Simulation summary

Q: What does PBEsol give for a thin film exposing the (111) face of K2VBr6 (thickness: approx. 12 Å, indexing: ordered cell)?
A: The work function is 5.4 eV.

Q: What does PBEsol give for a (110) film of Ta3MnRu2 (about 9 Å thick, with Ti for the outermost Mn)?
A: The mean distance to the nearest neighbour is 2.630 Å, the height between the outermost atoms is 6.875 Å and the distance from a replaced site to the nearest atom of the rest of the film is 2.762 Å.

Task: estimate the optPBE-vdW result for a Tl dopant on a Cd site (TlCd) (site 1 of 3) in MgCd2Se3 (No. 12) (1/12 substitution).
Answer: theoretical gap between filled and empty levels 0.000 eV

Task: estimate the AM05 result for neutral interstitial Al (Al_i) in Al4As3Sb (No. 156) (64-atom supercell, referenced to the pure elements) (remark: doubtful: it includes the strain energy of another functional's geometry).
Answer: formation energy 2.3 eV

Task: estimate the HSE06 result for a neutral Ga vacancy (VGa) (site 1 of 4) in Ga4Al4N7As (No. 8) (32-atom host supercell) (remark: doubtful: a missing or small moment may come from starting with too little spin, or none).
Answer: density of states within about 0.4 eV of the Fermi level 0.137 states/eV per atom

Task: estimate the HSEsol result for a Hf dopant on a Sc site (HfSc) (next to 12 Co, 1 Sc and 3 Zr) in Sc3ZrCo8 (No. 160) (1/9 substitution).
Answer: density of states within about 0.4 eV of the Fermi level 0.704 states/eV per atom

Task: estimate the TASK result for NdCo2As2 (No. 139).
Answer: magnetic moment 1.1 μB per atom

Task: estimate the PBEsol result for the (010) face of α-Rb2Te (No. 62) (11.0 Å thick layer).
Answer: surface energy 0.2 J/m²

Task: estimate the PET-OMat-S (machine-learned potential) result for Ag4Cu3Ni2 (No. 12).
Answer: transverse speed of sound in a polycrystal 1.734 km/s and elastic Debye temperature 241.0 K

Task: estimate the LDA result for KYTe2 (R-3m).
Answer: theoretical band gap 1.2 eV

Task: estimate the HSE06+D3(BJ) result for a two-dimensional (2D) nanosheet of KOsOBr4 (No. 12) (thickness 1 layer) (remark: doubtful: it includes the strain energy of another functional's geometry).
Answer: formation energy -0.9 eV per atom

Q: What does HISS give for a thin film exposing the (101) face of LaSc5Zn4 (thickness t ≈ 10 Å (ordered-cell indices), Mg substitution at the outermost Sc sites)?
A: The density of states within about 0.2 eV of the Fermi level is 0.576 states/eV per atom.

Q: What does HSEsol give for MnFePt6Ni (No. 42)?
A: The theoretical band gap is 0.0 eV.

Q: What does HISS give for the (010) face of Pb2SeTe (No. 12) (17.8 Å thick layer) (remark: doubtful: it includes the strain energy of another functional's geometry)?
A: The surface energy is 0.3 J/m².

Task: estimate the PBEsol result for a neutral P vacancy (VP) in Sr2CuP2O8 (No. 12) (26-atom host supercell) (remark: not the ground state; doubtful).
Answer: net spin moment of the cell 1 μB and largest spin moment on one atom 0.660 μB

Task: estimate the r2SCAN+D3(BJ) result for Nb2WS5Se (No. 8).
Answer: volume 19 Å³ per atom

Task: estimate the PBEsol+DMFT result for the (001) face of Sc2Mo2C3 (No. 12) (5.2 Å thick layer).
Answer: theoretical band gap 0.0 eV

Q: What does PET-OMat-S (machine-learned potential) give for the (001) face of wolframite-type FeMoO4 (No. 13) (4.9 Å thick layer) (remark: doubtful)?
A: The surface energy is 0.5 J/m².

Task: estimate the rVV10 result for a two-dimensional (2D) nanosheet of PdGeSe4 (No. 10) (thickness 1 layer).
Answer: ionization energy 5.7 eV

Task: estimate the r2SCAN result for the (110) face of Ta3In (No. 123) (4.8 Å thick layer).
Answer: surface energy 2.0 J/m²

Task: estimate the PBEsol result for a neutral Ga-on-Pd antisite in Ca2Pd3Ga (R-3m) (24-atom cell, from the pure elements).
Answer: formation energy 0.6 eV

Task: estimate the r2SCAN+D3(BJ)-ATM result for an Ag dopant on a Cd site (AgCd) in monoclinic H2CdO2 (1/6 substitution).
Answer: net spin moment of the cell 1 μB and largest spin moment on one atom 0.483 μB

Q: What does SCAN+rVV10 give for HfTiS4 (No. 12) (remark: doubtful: it includes the strain energy of another functional's geometry)?
A: The formation energy is -1.7 eV per atom.

Task: estimate the PET-MAD-S 1.6 (machine-learned potential) result for a neutral Cu vacancy (VCu) (next to 3 Bi, 2 Cu and 3 Sn) in Au2Cu4Sn5Bi (No. 156) (36-atom supercell, referenced to the pure elements).
Answer: formation energy 0.3 eV

Task: estimate the r2SCAN+rVV10 result for a Sb dopant on a W site (SbW) (10-fold site) in NbWS3Te (No. 25) (1/4 substitution).
Answer: lattice constant a 3.321 Å, lattice constant b 13.41 Å, lattice constant c 5.794 Å, mean distance from the doped site to its 2 nearest neighbours 2.513 Å and change in volume per atom 3.107 %

Task: estimate the HISS result for the (001) surface of MgHgO2 (C2/c) (8.0 Å film).
Answer: theoretical smallest direct gap 4.819 eV

Task: estimate the rev-vdW-DF2 result for Pb substituting for Al (site 9 of 9) in PtAgCuAl9 (P4mm) (1 in 36).
Answer: density of states within about 0.4 eV of the Fermi level 0.302 states/eV per atom

Q: What does PBEsol give for LaYNiCu (Amm2)?
A: The theoretical band gap is 0.0 eV.

Task: estimate the PET-MAD-S 1.6 (machine-learned potential) result for Li2RaSnSe4 (I-42m).
Answer: elastic constant C44 15.27 GPa, Poisson's ratio (Hill average) 0.328, longitudinal speed of sound in a polycrystal 3.394 km/s, transverse speed of sound in a polycrystal 1.718 km/s and elastic Debye temperature 187.0 K

Q: What does AM05 give for SrCaCu4O4 (No. 119) (remark: doubtful: it includes the strain energy of another functional's geometry)?
A: The formation energy is -1.4 eV per atom.

Q: What does HISS+SOC give for TaAu4 (No. 87)?
A: The volume is 17 Å³ per atom.

Task: estimate the MS0 result for the (100) face of Cs2NiH4 (No. 139) (12.2 Å thick layer) (remark: doubtful: it includes the strain energy of another functional's geometry).
Answer: surface energy 0.2 J/m²